Simulation summary

Compound & Space group & System & Theory & Remark & Calculated surface band gap [eV] \\
\hline
tetragonal Ba2Cu2CoO2S2 & I4/mmm & (101) surface plane, terminated by half a plane of O over Ba & DFT (r2SCAN) & - & 0.80 \\
orthorhombic bismuth orthovanadate & Pbcn & (011) surface plane, terminated by BiO (out of BiVO2) over O, VO (out of BiVO2) and O & DFT (r2SCAN) & - & 2.79 \\
trigonal BaMnIrO6 & P312 & (0001) surface plane, terminated by half a plane of Ba over 3 O & r2SCAN+U & - & 0.55 \\
tetragonal Cu2FeSiSe4 & I-42m & (101) surface plane, terminated by half a plane of Fe over Se & DFT (r2SCAN) & - & 0.65 \\
monoclinic LaNb3O9 & P21/m & (10-2) surface plane, terminated by 2 O over 2 O and LaO & DFT (r2SCAN) & - & 2.25 \\
tetragonal BiAuOTe & P4/nmm & (111) surface plane, terminated by half a plane of Au over Bi & DFT (r2SCAN) & - & 0.25 \\
orthorhombic SrLa3MgAlO8 & Amm2 & (110) surface plane, terminated by SrLa3MgAlO8 over SrLa3MgAlO8 & DFT (r2SCAN) & - & 3.08 \\
triclinic Ga(SO4)F & P-1 & (100) surface plane, terminated by half a plane of O over S, half a plane of O and O & DFT (r2SCAN) & - & 4.16 \\
tetragonal AgAl5Se8 & P-42m & (001) surface plane, terminated by half a plane of Ag over 2 Se & r2SCAN+rVV10 & - & 1.79 \\
mullite-type Bi2Ga2Al2O9 & - & (010) surface plane, terminated by Bi (out of BiGa) over 2 O, Ga (out of BiGa) and O & DFT (r2SCAN) & - & 2.86 \\
rhombohedral TiNb3O6 & R-3 & (21-34) surface plane, terminated by TiNb3O6 over TiNb3O6 & r2SCAN+U & - & 0.00 \\
orthorhombic BaAg2Te2 & Pnma & (001) surface plane, terminated by BaTe over Ag & r2SCAN+rVV10 & - & 1.10 \\
tetragonal MgInGaTe4 & I-4 & (110) surface plane, terminated by half a plane of MgGa over Te & r2SCAN+rVV10 & - & 1.39 \\
monoclinic MgMnGe2O6 & C2/c & (110) surface plane, terminated by O over Mn & r2SCAN+U & - & 1.80 \\
orthorhombic anhydrous zinc sulfate & Cmcm & (111) surface plane, terminated by half a plane of Zn over O & DFT (r2SCAN) & - & 4.04 \\
orthorhombic Na2Pd3O4 & Immm & (011) surface plane, terminated by Pd over O & DFT (r2SCAN) & - & 0.14 \\
rhombohedral Ba2NiTeO6 & R-3m & (10-14) surface plane, terminated by half a plane of Ba over O & r2SCAN+U & - & 2.97 \\
luzonite-type In3GaAs4 & P-43m & (100) surface plane, terminated by half a plane of In over 2 As & r2SCAN+rVV10 & - & 0.26 \\
orthorhombic NbVO5 & Pnma & (011) surface plane, terminated by O over half a plane of O and V & DFT (r2SCAN) & - & 1.77 \\
tetragonal Sr2CuInO3S & P4/nmm & (100) surface plane, terminated by Sr2CuInO3S over Sr2CuInO3S & DFT (r2SCAN) & - & 0.44 \\
triclinic CuRuF6 & P-1 & (010) surface plane, terminated by F over 2 F & DFT (r2SCAN) & - & 0.26 \\
monoclinic BaNdInO4 & P21/c & (10-1) surface plane, terminated by O over O and BaInO & DFT (r2SCAN) & 4f levels left out & 2.63 \\
HTT lanthanum copper oxide & - & (103) surface plane, terminated by half a plane of O over O and La & DFT (r2SCAN) & - & 0.43 \\
BaSbSe2F & P-1 & (012) surface, ending in SbSe (out of SbSe2) over Se (out of SbSe2) and Ba & r2SCAN+rVV10 & - & 1.42 \\